Calculated properties

compound & space group & case & theory & result \\
\hline
PtCo3SiS2 & R-3m & at 20 GPa & RPBE & density of states within about 0.2 eV of the Fermi level 0.904 states/eV per atom; spin polarisation near the Fermi level 7.54 %; largest spin moment on one atom 0.368 μB \\
CdSnSb2 & R3m & +1.5% uniaxial strain along [1-100] & PBEsol & density of states within about 0.2 eV of the Fermi level 0.218 states/eV per atom; mean Fermi velocity 4.540 10⁵ m/s; energy relative to the unstrained cell 0.912 meV/atom; uniaxial stress, positive in tension 0.547 GPa \\